When F_O in amorphous In-Ga-Zn-O (In:Ga:Zn = 1:3:6) (at an O site originally bonded to Zn at 1.93 Å, Zn at 1.98 Å, Zn at 2.00 Å, Zn at 2.11 Å) is calculated with r2SCAN meta-GGA (remark: a learned potential made the glass; not checked against measurements; one site in one model; in a larger cell the conduction band may take its electrons), the charge-state transition level (+/-) under the CBM is -0.77 eV.